Simulation summary

- Mo(CO)6 adsorbed on W(110), with half a layer of O in threefold hollows (2×1), coverage 0.88 per nm², intact: rev-vdW-DF2 (remark: at best metastable, as a reacted form is lower in r2SCAN+rVV10; a bond of the surface opens) shortest bond from adsorbate C to surface W 2.10 Å